Simulation summary

Calculations on a Si atom (bonded to 3 O at 1.67 to 1.74 Å and 1 Hf at 2.82 Å; 1.3 Å from the defect's centre; 0.7 Å into the amorphous SiO2 from the interface) at an O vacancy (charge 0; 0.6 Å into the amorphous SiO2 from the interface) in a stack of monoclinic HfO2(001) film on an amorphous SiO2 substrate with PBEsol ΔSCF on HSE06 geometries (remark: atoms' shifts narrowly missed their lab check; one small model of the interface; the frozen core made Si's shifts 12% too large in test molecules) yield a core-level Si 2p binding-energy shift (relative to the mean line inside the amorphous SiO2 without the defect) of -2.13 eV, an initial-state part of the Si 2p shift (relative to the mean line inside the amorphous SiO2 without the defect) of -1.06 eV and a final-state (screening) part of the Si 2p shift (relative to the mean line inside the amorphous SiO2 without the defect) of -1.07 eV.
With ωB97X-D3(BJ), we obtain for gaseous PdF(acac)⁻ (doublet, anion of: (acetylacetonato)fluoropalladium) a zero-point energy of 3.081 eV.